Simulation summary

| Compound | Space group | Case | Functional | Remark | Result |
|---|---|---|---|---|---|
| monoclinic CaOF | C2/m, no. 12 | - | DFT-r2SCAN | doubtful | directional harmonic mean hole mass ⟨1/mh*⟩⁻¹ 7.571 mₑ |
| TiSe2 | P42/mnm | - | PBEsol+DMFT | - | largest persistent d-electron local moment in the paramagnet 0.036 μ_B; max. instantaneous d moment 1.498 μ_B; mass enhancement factor 1.109 |
| AgGaTe2 | I-42d | +0.5% biaxial strain in the (001) plane | DFT-HSE06 | - | me* 0.10 mₑ |
| trigonal ordered AuCNTe0.5Se0.5 | P3m1, no. 156 | - | AM05 | - | computed energy gap 0.00 eV |